First-principles data

crystal; functional; remark; static dielectric constant
amorphous Si69Al31 oxynitride with 37% N; DFT (r2SCAN); a learned potential made the glass; 6.957
a-HfLaAlOx (Hf:La:Al = 72:20:8); DFT (r2SCAN); a learned potential made the glass; 18.282
a-SiMgOx (Si:Mg = 56:44); DFT (r2SCAN); a learned potential made the glass; 6.704
amorphous indium hafnium oxide (Hf/(In+Hf) = 0.23); DFT (r2SCAN); a learned potential made the glass; 17.649
amorphous Sb34P14Te52; DFT (r2SCAN); a learned potential made the glass; 43.884
a-HfTiSiTaOx (Hf:Ti:Si:Ta = 61:19:12:8); DFT (r2SCAN); a learned potential made the glass; 15.921
a-SiAlTiNaOx (Si:Al:Ti:Na = 36:31:17:16); DFT (r2SCAN); a learned potential made the glass; 7.125
a-In-Ga-Zn-O (cation ratio In:Ga:Zn = 74:14:12); DFT (r2SCAN); a learned potential made the glass; 15.319
amorphous Ge25Se55Te20; r2SCAN+rVV10; a learned potential made the glass; 11.1
a-AlBPOx (Al:B:P = 52:35:13); DFT (r2SCAN); a learned potential made the glass; 5.233
a-TaTiNbSiOx (Ta:Ti:Nb:Si = 53:28:11:8); DFT (r2SCAN); a learned potential made the glass; 19.640
amorphous Si33Ge32S35; DFT (r2SCAN); a learned potential made the glass; 12.458
a-Si-Al-O-N (cation ratio Si:Al = 87:13, N/(N+O) = 0.61); DFT (r2SCAN); a learned potential made the glass; 7.338
a-Hf-Si-Zr-O-N (cation ratio Hf:Si:Zr = 73:21:6, N/(N+O) = 0.24); DFT (r2SCAN); a learned potential made the glass; 17.967
a-NbTiTaBaOx (Nb:Ti:Ta:Ba = 59:24:11:6); DFT (r2SCAN); a learned potential made the glass; 23.324
a-TiTaOx (Ti:Ta = 58:42); DFT (r2SCAN); a learned potential made the glass; 24.231